Formula  Space group  Case  Functional  Result
clinoenstatite (magnesium metasilicate)  P2$_1$/c  +3.6% uniaxial strain along [100]  PBEsol  energy relative to the unstrained cell 7.689 meV/atom; uniaxial stress, positive in tension 6.659 GPa
molybdenum titanium vanadium oxide Mo$_2$TiVO$_8$  Pmmm  -  PBE  volume 11 Å³/atom